{"compound": "HfIr2NiSi4", "space_group": "No. 6", "system": "biaxially strained by -1.6% in the (010) plane", "method": "GGA-PBE", "distance from Hf to its farthest first-shell neighbor [Å]": 3.220, "out-of-plane strain ε_⊥ for the (010) orientation [%]": 1.625}
{"compound": "HfZrTa2Te8", "space_group": "No. 10", "system": "-1.2% strain applied along the [010] axis", "method": "r2SCAN+D3(BJ)", "distance from Hf to its farthest first-shell neighbor [Å]": 2.857, "mean strain normal to the load axis [%]": 0.288}
{"compound": "Hf2Zr3N5", "space_group": "No. 12", "system": "biaxially strained by -2.4% in the (010) plane", "method": "GGA-PBEsol", "distance from Hf to its farthest first-shell neighbor [Å]": 2.253, "out-of-plane strain ε_⊥ for the (010) orientation [%]": 1.829}
{"compound": "HfZrNbN3", "space_group": "Imm2", "method": "GGA-PBE", "distance from Hf to its farthest first-shell neighbor [Å]": 2.249}
{"compound": "Hf3MoN2", "space_group": "No. 38", "system": "+2.4% strain applied along the [001] axis", "method": "GGA-PBE", "distance from Hf to its farthest first-shell neighbor [Å]": 2.243, "mean strain normal to the load axis [%]": -0.559}
{"compound": "HfZr3O8", "space_group": "No. 21", "system": "biaxially strained by +0.75% in the (001) plane", "method": "GGA-PBE", "distance from Hf to its farthest first-shell neighbor [Å]": 2.157, "out-of-plane strain ε_⊥ for the (001) orientation [%]": -0.937}
{"compound": "HfTi3Si4", "space_group": "Pmmm", "system": "at 2.5 GPa", "method": "r²SCAN", "distance from Hf to its farthest first-shell neighbor [Å]": 2.908, "relative volume change [%]": -1.890}
{"compound": "o-HfO2", "space_group": "No. 29", "system": "biaxially strained by -2.4% in the (001) plane", "method": "GGA-PBE", "distance from Hf to its farthest first-shell neighbor [Å]": 2.217, "out-of-plane strain ε_⊥ for the (001) orientation [%]": 1.517}
{"compound": "HfGe2SiO8", "space_group": "Pm", "system": "+0.8% biaxial strain in the (001) plane", "method": "GGA-PBEsol", "distance from Hf to its farthest first-shell neighbor [Å]": 2.105, "out-of-plane strain ε_⊥ for the (001) orientation [%]": -0.862}
{"compound": "Hf2WVO8", "space_group": "No. 65", "system": "biaxially strained by +1% in the (100) plane", "method": "r²SCAN", "distance from Hf to its farthest first-shell neighbor [Å]": 2.124, "out-of-plane strain ε_⊥ for the (100) orientation [%]": -0.364}
{"compound": "HfCo5NiGe6", "space_group": "Cmm2", "system": "at 10 GPa", "method": "r²SCAN", "distance from Hf to its farthest first-shell neighbor [Å]": 3.129}
{"compound": "Li6Hf2O7", "space_group": "No. 15", "system": "-1.2% strain applied along the [100] axis", "method": "GGA-PBE", "distance from Hf to its farthest first-shell neighbor [Å]": 2.160, "mean strain normal to the load axis [%]": 0.284}
{"compound": "HfZr2Ti2N5", "space_group": "No. 71", "system": "biaxially strained by -0.5% in the (001) plane", "method": "GGA-PBEsol", "distance from Hf to its farthest first-shell neighbor [Å]": 2.202, "out-of-plane strain ε_⊥ for the (001) orientation [%]": 0.336}
{"compound": "Hf2ZrNbO8", "space_group": "Pmm2", "method": "LDA", "distance from Hf to its farthest first-shell neighbor [Å]": 2.312}
{"compound": "HfTi3Si8", "space_group": "No. 21", "system": "biaxially strained by -1% in the (001) plane", "method": "GGA-PBEsol", "distance from Hf to its farthest first-shell neighbor [Å]": 2.803, "out-of-plane strain ε_⊥ for the (001) orientation [%]": 0.409}
{"compound": "Hf2ZrTiN4", "space_group": "No. 8", "system": "biaxially strained by +3% in the (010) plane", "method": "GGA-PBEsol", "distance from Hf to its farthest first-shell neighbor [Å]": 2.333, "out-of-plane strain ε_⊥ for the (010) orientation [%]": -1.873}
{"compound": "BaHf2O5", "space_group": "No. 12", "method": "GGA-PBEsol", "remark": "doubtful", "distance from Hf to its farthest first-shell neighbor [Å]": 2.353}
{"compound": "HfMoP2", "space_group": "No. 44", "method": "GGA-PBE", "distance from Hf to its farthest first-shell neighbor [Å]": 2.619}
{"compound": "HfTiFe2H2", "space_group": "No. 38", "method": "GGA-PBE", "distance from Hf to its farthest first-shell neighbor [Å]": 2.365}
{"compound": "HfZrTi2Ge4Si4", "space_group": "No. 5", "system": "+2.4% strain applied along the [100] axis", "method": "GGA-PBEsol", "distance from Hf to its farthest first-shell neighbor [Å]": 2.890, "mean strain normal to the load axis [%]": -0.368}
{"compound": "HfZr2TiSi4", "space_group": "Pm", "system": "+2% uniaxial strain along [001]", "method": "GGA-PBE", "distance from Hf to its farthest first-shell neighbor [Å]": 2.911, "mean strain normal to the load axis [%]": -0.424}
{"compound": "Hf2Zr3Ti3Si8", "space_group": "Pmm2", "method": "r²SCAN", "distance from Hf to its farthest first-shell neighbor [Å]": 3.337}
{"compound": "HfNb3O8", "space_group": "No. 71", "system": "external pressure of 6 GPa", "method": "r²SCAN", "distance from Hf to its farthest first-shell neighbor [Å]": 2.076, "relative volume change [%]": -2.264}
{"compound": "HfTiGe2", "space_group": "Cmmm", "system": "+3% uniaxial strain along [010]", "method": "GGA-PBE", "distance from Hf to its farthest first-shell neighbor [Å]": 3.179, "mean strain normal to the load axis [%]": -0.605}
{"compound": "HfSi2O6", "space_group": "C222", "system": "-1.6% biaxial strain in the (100) plane", "method": "GGA-PBE", "distance from Hf to its farthest first-shell neighbor [Å]": 1.946, "out-of-plane strain ε_⊥ for the (100) orientation [%]": 1.603}
{"compound": "Hf6CN5", "space_group": "C2/m", "system": "-0.8% uniaxial strain along [100]", "method": "r²SCAN", "distance from Hf to its farthest first-shell neighbor [Å]": 2.290, "mean strain normal to the load axis [%]": 0.149}
{"compound": "HfTiZr2S8", "space_group": "No. 21", "system": "biaxially strained by +3% in the (100) plane", "method": "GGA-PBE", "distance from Hf to its farthest first-shell neighbor [Å]": 2.570, "out-of-plane strain ε_⊥ for the (100) orientation [%]": -2.567}
{"compound": "HfZrO4", "space_group": "No. 4", "system": "biaxially strained by -1.2% in the (001) plane", "method": "GGA-PBEsol", "distance from Hf to its farthest first-shell neighbor [Å]": 2.214, "out-of-plane strain ε_⊥ for the (001) orientation [%]": 0.860}
{"compound": "Hf3CN2", "space_group": "No. 12", "system": "biaxially strained by -1% in the (001) plane", "method": "r²SCAN", "distance from Hf to its farthest first-shell neighbor [Å]": 2.303, "out-of-plane strain ε_⊥ for the (001) orientation [%]": 0.470}
{"compound": "HfTa3Si4", "space_group": "No. 51", "method": "LDA", "distance from Hf to its farthest first-shell neighbor [Å]": 3.027}
{"compound": "HfWO5", "space_group": "Pm", "system": "+2.25% uniaxial strain along [100]", "method": "GGA-PBE", "distance from Hf to its farthest first-shell neighbor [Å]": 2.225, "mean strain normal to the load axis [%]": -0.615}
{"compound": "Hf3NiSi4", "space_group": "No. 6", "system": "biaxially strained by +0.75% in the (010) plane", "method": "GGA-PBEsol", "distance from Hf to its farthest first-shell neighbor [Å]": 2.945, "out-of-plane strain ε_⊥ for the (010) orientation [%]": -0.690}